Computed values

Cs2PuO5 (P4/mmm) by r2SCAN+rVV10 shifted to the HSE06 gap => refractive index at 589 nm (across c) 1.97, refractive index at 589 nm (along c) 2.09